With ωB97M-V//ωB97X-D3(BJ), we obtain for electron-impact cracking of Si(SiH3)Cl2 gas to SiCl2⁺ + SiH3 + 2e⁻ (remark: not checked against measurements) a thermochemical threshold energy at 0 K of 11.03 eV.
Calculations on e + WO2F → O + WOF+ + 2e (dissociative ionization, gas phase) with B2GP-PLYP-D3(BJ)//ωB97X-D3(BJ) (remark: not checked against measurements) yield a thermochemical threshold energy at 0 K of 16.00 eV.
With B2GP-PLYP-D3(BJ)//ωB97X-D3(BJ), we obtain for the electron-induced ion-pair dissociation of gaseous TeH(CF3) into CF3⁺ and TeH⁻ (remark: not checked against measurements) a thermochemical threshold energy at 0 K of 9.21 eV.
With B2GP-PLYP-D3(BJ)//ωB97X-D3(BJ), we obtain for the gas-phase ion-pair formation e⁻ + MgBr(NH2) → MgBr⁺ + NH2⁻ + e⁻ (remark: not checked against measurements) a thermochemical threshold energy at 0 K of 10.46 eV.